With PBEsol, we obtain for Ga$_{2}$Al$_{2}$N$_{3}$Sb (Cmm2, no. 35) a bulk modulus of 122 GPa.